DFT results

Task: estimate the r2SCAN result for Sc4Ni2ZnGa in R-3m.
Answer: ε_1 at 633 nm 4.7 and imaginary part of the dielectric function at 633 nm 8.8

Task: estimate the r2SCAN result for cubic SrCaInGa in F-43m, cubic.
Answer: ε_1 at 633 nm -11 and imaginary part of the dielectric function at 633 nm 9.3

Q: What does r2SCAN give for cubic Nb2Co6B in Fm-3m, cubic?
A: The ε_1 at 633 nm is 13 and the imaginary part of the dielectric function at 633 nm is 42.

Q: What does r2SCAN give for cubic Sr2Mg6RhIr in Fm-3m, cubic?
A: The ε_1 at 633 nm is 5.9 and the imaginary part of the dielectric function at 633 nm is 12.